Calculated properties

ferroelectric lithium tantalate (R3c), Sr incorporated on the Li sublattice (Sr$_{Li}$) by HSE06 hybrid DFT → distance from the Sr atom to its nearest neighbour, O (charge +1) 2.27 Å, displacement of the Sr atom from the lattice site (charge +1) 0.48 Å, distance from the Sr atom to its nearest neighbour, O (charge 0) 2.27 Å, displacement of the Sr atom from the lattice site (charge 0) 0.51 Å
hafnon (hafnium silicate), Sr incorporated on the Si sublattice (Sr$_{Si}$) by HSE06 hybrid DFT (remark: this charge state isn't settled) → distance from the Sr atom to its nearest neighbour, O (charge 0) 2.18 Å, displacement of the Sr atom from the lattice site (charge 0) 0.80 Å, distance from the Sr atom to its nearest neighbour, O (charge -2) 2.16 Å, displacement of the Sr atom from the lattice site (charge -2) 0.72 Å